Compound, Symmetry, Case, Method, Result
tetragonal PtAlO4, I4_1md, "neutral Al vacancy, periodic cell with 24 atoms", DFT (PBEsol), density of states within about 0.4 eV of the Fermi level 0.608 states/eV per atom
orthorhombic W13Cr3, Amm2, "Hf on the W site (site 2 of 7), 1 in every 26 substituted", DFT (r2SCAN), lattice constant a 6.256 Å; lattice constant b 8.826 Å; lattice constant c 8.853 Å; mean distance from the doped site to its 14 nearest neighbours 2.914 Å; change in volume per atom 0.786 %